Computed values

| Compound | Space group | System | Functional | Remark | Result |
|---|---|---|---|---|---|
| monoclinic Mn-Au-Pd compound Mn2Au4Pd3 | C2/m | - | HISS | not the ground state | net magnetization 1.05 μ_B/atom |
| CaRuFeP2 | I-4m2 | - | WC | - | E_form -0.92 eV/atom |
| YGaN2 | P3m1 | at 3 GPa | GGA-PBEsol | - | electron effective mass m* 0.15 m0 |
| cubic Ta-Ir-Rh compound Ta6IrRh | Pm-3 | - | HSE | - | E_form -0.52 eV/atom |
| cubic vanadium chromium manganese germanide (VCrMnGe) | F-43m | - | SCAN | doubtful | DOS within ~0.2 eV of EF 0.552 states/eV per atom; average band velocity magnitude at EF 2.474 10⁵ m/s; spin polarization near the Fermi level -99.79 %; largest on-site spin moment 1.767 Bohr magnetons |
| rhombohedral GeHfO3 | R3m | - | QSGW | - | computed electronic band gap 6.01 eV |
| monoclinic ordered Si0.5Sn0.5 | Cm | -0.5% biaxial strain in the (001) plane | r²SCAN | - | computed electronic band gap 0.00 eV |
| orthorhombic Sr-Ir-Fe compound SrIrFe | Imma | - | GGA-PBEsol | - | net magnetization 0.86 μ_B/atom |